Calculated properties

compound	space group	system	theory	remark	result
CsAuS	No. 63	Sb_S center, substitution level 1/8	TASK	-	net magnetic moment of the simulation cell (spin only) 0.998 μ_B; largest local spin magnetic moment μ_spin 0.322 μ_B
chalcopyrite magnesium silicon phosphide	No. 122	Sb_Mg center, substitution level 1/16	hybrid DFT (HSE06)	doubtful	net magnetic moment of the simulation cell (spin only) 1 μ_B